First-principles data

crystal & theory & remark & result \\
\hline
Ge$_{22}$As$_{43}$Te$_{9}$Se$_{26}$ glass (at.%) & r2SCAN with HSE06's shift & a learned potential made the glass & refractive index at 1550 nm 3.600 \\
Si$_{48}$C$_{24}$B$_{17}$N$_{11}$ glass (2.307 g/cc) & r²SCAN & a learned potential made the glass & static dielectric constant 14.7 \\
amorphous As39Se48Te13 & r2SCAN+rVV10 & a learned potential made the glass & density 4.661 g/cm³; Young's modulus 15.8 GPa; mean coordination 2.40; mean bond length 2.479 Å; formation energy -0.00265 eV/atom \\
In$_{2}$O$_{3}$–ZnO–GeO$_{2}$ glass (44.9 mol% In$_{2}$O$_{3}$, 43.5 mol% ZnO, 11.6 mol% GeO$_{2}$) & r2SCAN with HSE06's shift & a learned potential made the glass & refractive index at 633 nm 2.104 \\
In$_{2}$O$_{3}$–SnO$_{2}$–SiO$_{2}$ glass (37 mol% In$_{2}$O$_{3}$, 54.8 mol% SnO$_{2}$, 8.2 mol% SiO$_{2}$) & r2SCAN+rVV10 & a learned potential made the glass & density 6.526 g/cm³; Young's modulus 111 GPa; mean coordination of the cations 5.71; mean bond length 2.105 Å; formation energy -1.85 eV/atom \\
amorphous Ta62Hf23Si8Sr7 oxide & r²SCAN & a learned potential made the glass & static dielectric constant 16.1 \\
Al$_{2}$O$_{3}$–Sc$_{2}$O$_{3}$–HfO$_{2}$ glass (68.2 mol% Al$_{2}$O$_{3}$, 13.6 mol% Sc$_{2}$O$_{3}$, 18.2 mol% HfO$_{2}$) & r2SCAN+rVV10 & a learned potential made the glass & density 4.094 g/cm³; Young's modulus 148 GPa; mean coordination of the cations 4.93; mean bond length 1.903 Å; formation energy -3.36 eV/atom \\
Ta$_{2}$O$_{5}$–HfO$_{2}$–SrO glass (42.9 mol% Ta$_{2}$O$_{5}$, 31.4 mol% HfO$_{2}$, 25.7 mol% SrO) & r2SCAN+rVV10 & a learned potential made the glass & density 7.390 g/cm³; Young's modulus 82.8 GPa; mean coordination of the cations 6.07; mean bond length 2.126 Å; formation energy -3.24 eV/atom \\
amorphous Ta70Si30 oxide & r2SCAN+rVV10 & a learned potential made the glass & density 6.036 g/cm³; Young's modulus 91.1 GPa; mean coordination of the cations 5.14; mean bond length 1.866 Å; formation energy -3.01 eV/atom \\
ZrO$_{2}$–HfO$_{2}$–SiO$_{2}$ glass (42 mol% ZrO$_{2}$, 35 mol% HfO$_{2}$, 23 mol% SiO$_{2}$) & r2SCAN with HSE06's shift & a learned potential made the glass & computed Tauc gap 5.37 eV; refractive index at 633 nm 1.995 \\
Ga$_{8}$Ge$_{12}$Sb$_{14}$Te$_{66}$ glass (at.%) & r2SCAN with HSE06's shift & a learned potential made the glass & refractive index at 1550 nm 4.501 \\
C$_{75}$Si$_{19}$N$_{6}$ glass (2.153 g/cc) & r2SCAN+rVV10 & a learned potential made the glass & Young's modulus 183 GPa; mean coordination 3.23; mean bond length 1.641 Å; formation energy 0.431 eV/atom; pressure -3.8 GPa \\